Simulation summary

PBEsol gives the (100) surface plane of Ca6GaZn (space group I4/mmm, No. 139) (13.1 Å film) an E_vac − EF of 3.0 eV.
TM predicts that the (11-20) surface plane of BaP2Zr (space group R-3m, No. 166) (5.9 Å film) has an E_vac − EF of 3.4 eV.
PBEsol predicts that the (100) surface plane of Au2LaZn2 (space group I4/mmm, No. 139) (4.1 Å film) has an E_vac − EF of 3.9 eV.
r2SCAN+SOC predicts that the (110) surface plane of SeSiY2 (space group I41/amd, No. 141) (8.1 Å film) has an E_vac − EF of 3.7 eV.
HSE06 predicts that a (11-20) slab of Rh2SrZn (about 11 Å thick (on the ordered crystal's own axes), with Ir for the outermost Rh) has an E_vac − EF of 3.8 eV.
r2SCAN predicts that the (010) surface plane of GeRb2Zn (space group Cmcm, No. 63) (15.7 Å film) has an E_vac − EF of 2.4 eV.
HSE06 predicts that a (100) slab of B2Ti2W (about 9 Å thick (on the ordered crystal's own axes), with Zr for the outermost Ti) has an E_vac − EF of 3.4 eV.
PBEsol gives the (100) surface plane of RuSi2Ti2 (space group P4/mbm, No. 127) (9.2 Å film) an E_vac − EF of 4.4 eV.
r2SCAN gives the (010) surface plane of FePRe (space group Pnma, No. 62) (3.7 Å film) (remark: doubtful) an E_vac − EF of 3.7 eV.
r2SCAN+D3(BJ) predicts that the (100) surface plane of RuTa4 (space group I4/m, No. 87) (7.2 Å film) has an E_vac − EF of 3.9 eV.
r2SCAN+D3(BJ) predicts that the (110) surface plane of IrRh2Ti3 (space group P4/mmm, No. 123) (8.2 Å film) has an E_vac − EF of 4.4 eV.
r2SCAN gives the (100) surface of Y2HfRh2 (space group P4/mbm) (10.4 Å film) an E_vac − EF of 3.3 eV.
PBEsol gives the (110) surface plane of HfMoNb2 (space group P4/mmm, No. 123) (6.8 Å film) an E_vac − EF of 4.6 eV.
HISS predicts that the (101) surface plane of MoNb5W4 (space group P4/mmm, No. 123) (12.6 Å film) has an E_vac − EF of 3.9 eV.
MS1 predicts that the (110) surface plane of Ge2SnTe6 (space group C2/c, No. 15) (8.7 Å film) has an E_vac − EF of 5.2 eV.
PBEsol gives a (11-20) slab of CaIrLa2 (about 8 Å thick (on the ordered crystal's own axes), with Y for the outermost Ca) an E_vac − EF of 3.0 eV.
mBEEF gives the (110) surface plane of GeLaPd2Sb (space group P4/nmm, No. 129) (4.5 Å film) an E_vac − EF of 4.3 eV.
r2SCAN predicts that the (110) surface plane of AlAu2Ti (space group P4/mmm, No. 123) (6.5 Å film) has an E_vac − EF of 4.4 eV.
PBEsol gives the (110) surface plane of Al4Cu5 (space group I4/mmm, No. 139) (22.2 Å film) an E_vac − EF of 4.6 eV.
PBEsol gives a (100) slab of Co4Ga3V (about 8 Å thick ({110} on the underlying cubic axes), with Ir for the outermost Co) an E_vac − EF of 4.8 eV.
rev-vdW-DF2 predicts that a 2D sheet of SSeTa (space group R3m, No. 160) (2 layers) (remark: doubtful) has an E_vac − EF of 5.9 eV.
optB86b-vdW predicts that the (010) surface plane of LaMg2Pt (space group Cmcm, No. 63) (15.5 Å film) has an E_vac − EF of 2.9 eV.
HSE06 gives the (10-10) surface plane of AuHf3Sb2Zr3 (space group P-62m, No. 189) (20.0 Å film) an E_vac − EF of 4.1 eV.
r2SCAN predicts that gallium substituting for tungsten (Ga_W) in a sheet of SeTeW (6.25% Ga) (remark: doubtful) has an E_vac − EF of 4.9 eV.